Computed values

Within r2SCAN meta-GGA, cubic HfRuIrGa [#216] is found to have a number of electrons in occupied 5d states per Hf atom of 2.9, a centre of gravity of the occupied Hf 5d states with respect to the Fermi energy of -3.85 eV, a number of electrons in occupied 4d states per Ru atom of 7.4, a centre of gravity of the occupied Ru 4d states with respect to the Fermi energy of -2.88 eV, a number of electrons in occupied 5d states per Ir atom of 8.0 and a centre of gravity of the occupied Ir 5d states with respect to the Fermi energy of -3.83 eV. Within r²SCAN+rVV10, triclinic Dy7C2OI12 [#2] is found to have a number of electrons in occupied 5d states per Dy atom of 1.7, a barycentre of the filled part of the Dy 5d band referenced to the valence band edge Ev of -3.73 eV, a number of electrons in occupied 2p states per C atom of 3.0, a barycentre of the filled part of the C 2p band referenced to the valence band edge Ev of -4.07 eV, a number of electrons in occupied 2p states per O atom of 4.8 and a barycentre of the filled part of the O 2p band referenced to the valence band edge Ev of -6.50 eV.